DFT results

At the ωB97X-D3(BJ) level, gaseous W(OH)⁺ (quintet, cation of: hydroxotungsten) shows a net atomic charge of tungsten in the Hirshfeld scheme of 0.96 e, a Hirshfeld charge on the OH ligand of 0.04 e, a Hirshfeld Nα − Nβ for the W atom of 3.93 and a Hirshfeld spin population on the hydroxo ligand of 0.07.